{"formula": "ZrO2", "sg": "P42/nmc", "case": "interstitial Ar", "xc": "DD-RSH-CAM", "transition level ε(4+/2+) measured from the VBM [eV]": 2.28, "transition level ε(4+/2+) measured down from the CBM [eV]": 4.38, "transition level ε(2+/0) measured from the VBM [eV]": 2.85, "transition level ε(2+/0) measured down from the CBM [eV]": 3.81}
{"formula": "CoMnHf2", "sg": "P4/mmm", "case": "(001) surface plane, Hf termination above Mn and, on the other side, Co termination above Hf", "xc": "r²SCAN", "mean surface energy γ [J/m²]": 2.39, "tensile surface stress averaged over both faces and all in-plane directions [N/m]": -0.5}
{"formula": "zincblende Si0.5Ge0.5", "sg": "F-43m", "case": "vacancy-vacancy pair (V_Ge–V_Ge), atomically ordered alloy", "xc": "HSE06", "remark": "v_Ge–v_Ge(-2) can rearrange into a lower defect; a lower state of v_Ge–v_Ge(-2) may be missing; v_Ge(-3) can rearrange into a lower defect", "binding energy (n-type limit, EF = Ec, positive means attraction) [eV]": 0.96}
{"formula": "FeCuCa2O3S", "sg": "P4/nmm", "case": "(100) surface plane, FeCuCa2O3S termination above FeCuCa2O3S, from the bulk band edges", "xc": "r²SCAN", "CBM depth below vacuum [eV]": 2.74}
{"formula": "Lu2Ba3O6", "sg": "I4/mmm", "case": "(101) surface plane, LuO termination above O, from the bulk band edges", "xc": "r²SCAN", "CBM depth below vacuum [eV]": 1.33}
{"formula": "ordered BeSnAs1.5P0.5", "sg": "C2", "case": "interstitial H", "xc": "r2SCAN with HSE06 band edges", "zero-phonon energy for electron capture at a centre of charge 0 [eV]": 0.77, "relaxation energy for electron capture in charge state 0 [eV]": 0.29, "average vibrational quantum for electron capture by a centre of charge 0 [meV]": 88, "classical barrier for electron capture by multiphonon emission at a center of charge 0 [eV]": 0.20, "emission peak energy for radiative electron capture in charge state 0 [eV]": 0.48, "spectral width of the emission at T = 300 K (e⁻ capture, initial q = 0) [eV]": 0.39}
{"formula": "C15H12Br2N2O3", "sg": "Cc", "case": "vacancy on the O sublattice, Wyckoff 4a, (x, y, z) = (0.46, 0.21, 0.63), μi fixed by the compound's decomposition products", "xc": "r2SCAN+rVV10 with HSE06 band edges", "remark": "Its formation energy is below zero at every Fermi level, so either the crystal takes up this defect in bulk, or a competing phase that would limit it isn't listed", "formation energy ΔEf with the Fermi level at the center of the bandgap [eV]": -0.31}
{"formula": "CuAg2PSe4", "sg": "I-4", "case": "vacancy on the Ag sublattice, multiplicity 2, Wyckoff letter c, fractional position 0, 0.5, 0.25", "xc": "HSE06", "transition level ε(0/-) measured from the VBM [eV]": 0.06, "transition level ε(0/-) measured down from the CBM [eV]": 1.22}
{"formula": "WBa2O3F4", "sg": "Cc", "case": "interstitial H", "xc": "r2SCAN with HSE06 band edges", "transition level ε(+/0) measured from the VBM [eV]": 4.17, "transition level ε(+/0) measured down from the CBM [eV]": 1.12}
{"formula": "CrN2", "sg": "P63/mmc", "case": "(10-10) surface plane, Cr termination above 4 N", "xc": "r²SCAN", "Δz of surface Cr (positive away from the slab center) [Å]": -0.15}
{"formula": "TiCu4Te4", "sg": "I-42m", "case": "(112) surface plane, Ti termination above 4 Te and, on the other side, Cu termination above 2 Cu, Cu and 4 Te", "xc": "r²SCAN", "mean surface energy γ [J/m²]": 0.43, "energy of the lowest unoccupied surface state below the CBM [eV]": 0.55, "tensile surface stress averaged over both faces and all in-plane directions [N/m]": 0.0}
{"formula": "InTiZr2N", "sg": "P4/mmm", "case": "(100) surface plane, ZrTiN termination above ZrIn", "xc": "r²SCAN", "workfunction [eV]": 3.55}